Calculations on Na_i at the core of the undissociated screw dislocation in Si (elemental silicon) (space group Fd-3m, #227) (Burgers vector 1/2⟨110⟩, line along ⟨110⟩, core structure: glide set, reconstructed with a double period, one defect per 15.4 Å of line) with r²SCAN (remark: this method missed its lab check; the clean core has a lower form, which was corrected for) yield a segregation energy to the dislocation with EF at VBM + 0.21 eV, sign chosen so that positive means attraction of 1.37 eV and a segregation energy to the dislocation with EF at VBM + 0.57 eV, sign chosen so that positive means attraction of 1.37 eV.
With r²SCAN, we obtain for titanium interstitial at the 30° Shockley partial in Ge (germanium) (space group Fd-3m, #227) (Burgers vector 1/6⟨112⟩, line along ⟨110⟩, glide plane (111), core structure: glide set, with its core atoms paired along the line, one defect per 16.1 Å of line) (remark: this method missed its lab check in Si) an Eb to the dislocation (Eb > 0 attractive), EF at midgap, q_core = 0, q_bulk = +1 of 0.25 eV and a dislocation binding energy of the defect with charge +1, positive if attractive of 0.33 eV.
With RPBE on PBEsol geometries, we obtain for zinc replacing niobium at the 71-degree mixed (1/2)⟨111⟩ dislocation in Nb (columbium) (space group Im-3m, #229) (Burgers vector 1/2⟨111⟩, line along ⟨111⟩, glide plane (110), one defect per 8.5 Å of line) (remark: the same calculation in r2SCAN missed its lab check in other metals) an Eb to the dislocation, positive if attractive of 0.39 eV.
Calculations on Au substituting for Ga at the As core of a 90° Shockley partial in GaAs (gallium monoarsenide) (space group F-43m, #216) (Burgers vector 1/6⟨112⟩, line along ⟨110⟩, glide plane (111), core structure: glide set, with the double-period reconstruction, one defect per 16.0 Å of line) with r²SCAN (remark: this method missed its lab check in Si; includes the potential of a charged line, which depends on the cell) yield an Eb to the dislocation (Eb > 0 attractive), EF at midgap, q_core = -2, q_bulk = -1 of 1.19 eV, a dislocation binding energy of the defect with charge -1, positive if attractive of 1.20 eV and a dislocation binding energy of the defect with charge -2, positive if attractive of 1.28 eV.
Calculations on Ge substituting for B at the As core of a 30° Shockley partial in BAs (boron monoarsenide) (space group F-43m, #216) (Burgers vector 1/6⟨112⟩, line along ⟨110⟩, glide plane (111), core structure: glide set, with its core atoms paired along the line, one defect per 13.5 Å of line) with r²SCAN (remark: this method missed its lab check in Si; includes the potential of a charged line, which depends on the cell) yield a segregation energy to the dislocation with EF at VBM + 0.11 eV, sign chosen so that positive means attraction of 0.50 eV and a segregation energy to the dislocation with EF at VBM + 0.7 eV, sign chosen so that positive means attraction of 0.90 eV.
Calculations on substitutional In on the Ga site at the P core of the Lomer edge dislocation in GaP (gallium monophosphide) (space group F-43m, #216) (Burgers vector 1/2⟨110⟩, line along ⟨110⟩, glide plane (001), core structure: 5/7 ring, one defect per 15.4 Å of line) with HSE06 on r2SCAN geometries (remark: the same calculation in r2SCAN missed its lab check in Si; the crystal between the cell's cores is strongly sheared) yield a segregation energy to the dislocation with EF at VBM + 0.37 eV, sign chosen so that positive means attraction of 0.63 eV and a segregation energy to the dislocation with EF at VBM + 1.59 eV, sign chosen so that positive means attraction of 0.63 eV.
With r²SCAN, we obtain for Ge substituting for P at the B core of a 30° Shockley partial in BP (boron monophosphide) (space group F-43m, #216) (Burgers vector 1/6⟨112⟩, line along ⟨110⟩, glide plane (111), core structure: glide set, with its core atoms paired along the line, one defect per 12.8 Å of line) (remark: this method missed its lab check in Si; includes the potential of a charged line, which depends on the cell) a segregation energy to the dislocation with EF at VBM + 0.15 eV, sign chosen so that positive means attraction of 0.35 eV and a segregation energy to the dislocation with EF at VBM + 1.15 eV, sign chosen so that positive means attraction of 0.15 eV.
With dielectric-dependent r2SCAN hybrid on r2SCAN geometries, we obtain for Ga_P at the P core of the 30° Shockley partial dislocation in InP (indium monophosphide) (space group F-43m, #216) (Burgers vector 1/6⟨112⟩, line along ⟨110⟩, glide plane (111), core structure: glide set, with its core atoms paired along the line, one defect per 16.7 Å of line) (remark: the same calculation in r2SCAN missed its lab check in Si) a dislocation binding energy of the defect with charge 0, positive if attractive of 1.34 eV.